DFT results

| Compound | Symmetry | Case | Theory | Result |
|---|---|---|---|---|
| YPd$_5$Al$_2$ | I4/mmm | - | MVS | near-Fermi-level density of states (DOS, window half-width ≈ 0.2 eV) 0.257 states/eV per atom |
| MoPd$_8$ | I4/mmm | +0.75% isotropic strain within the (001) plane | MEAM (force field) | volume 14.8 Å^3/atom |